Calculated properties

r²SCAN predicts that wurtzite-derived Mg2PN3 has a density of 3.12 g/cm³, an energy above competing phases of -244 meV/atom and a cohesive energy of 4.65 eV/atom. r2SCAN+rVV10 predicts that ordered AlTe0.5S2.5 (space group P1, no. 1) has a density of 3.00 g/cm³, an energy above competing phases of 63 meV/atom and a cohesive energy of 3.90 eV/atom. r²SCAN gives Ni6VSi (space group P4/mmm, no. 123) a density of 8.41 g/cm³, an energy above competing phases of 18 meV/atom, a cohesive energy of 4.97 eV/atom and a states at Fermi level of 0.57 per eV per atom. r²SCAN predicts that CuHo2O4 (space group I4/mmm, no. 139) has a density of 9.03 g/cm³. r²SCAN predicts that ZnBe3LiAs3 (space group R3m, no. 160) (no spin) has a density of 4.29 g/cm³ and a cohesive energy of 3.15 eV/atom. r²SCAN predicts that Al6Ge (space group P-4m2) has a density of 3.28 g/cm³, an energy above competing phases of 18 meV/atom, a cohesive energy of 3.61 eV/atom and a states at Fermi level of 0.33 per eV per atom. r2SCAN+rVV10 gives TmWO3(PO4) (space group P21) a density of 6.68 g/cm³ and an energy above competing phases of 54 meV/atom. r2SCAN+rVV10 gives ScCr3As3 (space group C2/m) a density of 5.65 g/cm³, an energy above competing phases of 201 meV/atom, a cohesive energy of 4.01 eV/atom and a states at Fermi level of 0.29 per eV per atom. PBEsol gives Fe2Ti (space group Fd-3m, no. 227) a density of 7.26 g/cm³, an energy above competing phases of 13 meV/atom and a states at Fermi level of 1.57 per eV per atom. r²SCAN gives ScZn2Ge2 (space group P-3m1) (no spin) a density of 5.74 g/cm³, a cohesive energy of 3.28 eV/atom and a states at Fermi level of 0.31 per eV per atom. r2SCAN+U predicts that Cu4O5 (space group C2/c, no. 15) has a density of 6.07 g/cm³ and an energy above competing phases of 83 meV/atom. r2SCAN+U+rVV10 gives V8Al2YBaCsSi14O46 (space group P1, no. 1) a density of 2.46 g/cm³ and an energy above competing phases of 90 meV/atom. r2SCAN+U gives GaPtYO5 (space group P2_12_12_1, no. 19) a density of 8.17 g/cm³. r²SCAN predicts that Ta2ZrC2 (space group P3m1, no. 156) (no spin) has a density of 11.62 g/cm³, a cohesive energy of 8.04 eV/atom and a states at Fermi level of 0.36 per eV per atom. r²SCAN gives WZn3PrN5 (space group P2_1, no. 4) a density of 7.21 g/cm³ and an energy above competing phases of 97 meV/atom. r²SCAN predicts that ordered Cs0.25Rb0.75Au (space group R-3m, no. 166) has a density of 6.86 g/cm³, an energy above competing phases of 20 meV/atom and a cohesive energy of 2.39 eV/atom. r²SCAN predicts that TiSc4N5 (space group I4/mmm, no. 139) has a density of 4.52 g/cm³, an energy above competing phases of 15 meV/atom, a cohesive energy of 6.60 eV/atom and a states at Fermi level of 0.15 per eV per atom. r²SCAN gives Ru3Sr5 (space group R-3m, no. 166) a density of 4.11 g/cm³, a cohesive energy of 3.40 eV/atom and a states at Fermi level of 0.63 per eV per atom. r²SCAN predicts that PaNiAg4 (space group F-43m) has a density of 10.87 g/cm³, an energy above competing phases of 377 meV/atom, a cohesive energy of 3.48 eV/atom and a states at Fermi level of 0.82 per eV per atom. r²SCAN predicts that CoGe7 (space group P-3m1, no. 164) has a density of 5.99 g/cm³, an energy above competing phases of 32 meV/atom, a cohesive energy of 3.98 eV/atom and a states at Fermi level of 0.16 per eV per atom. r2SCAN+rVV10 predicts that Sn2NI (space group C2/c, no. 15) has a density of 5.80 g/cm³, an energy above competing phases of 102 meV/atom and a cohesive energy of 3.40 eV/atom. optB86b-vdW gives AlZn2YSe5 (space group R3m, no. 160) a density of 4.77 g/cm³ and an energy above competing phases of 99 meV/atom. r2SCAN+rVV10 predicts that RuO3 (space group R-3c) has a density of 5.78 g/cm³, an energy above competing phases of 135 meV/atom, a cohesive energy of 4.62 eV/atom and a states at Fermi level of 0.41 per eV per atom. r2SCAN+rVV10 gives AgBi2Te4 (space group Cm) a density of 7.79 g/cm³, an energy above competing phases of 15 meV/atom, a cohesive energy of 2.80 eV/atom and a states at Fermi level of 0.21 per eV per atom.